Ga2InSe3 [Cm] was studied in r²SCAN+D3(BJ), where its mean interlayer d-spacing equals 8.198 Å.
Within DFT-PBEsol, the (11-20) face of Ga4PAs3 [R3m] (10.1 Å film) is found to have an IP of 4.95 eV.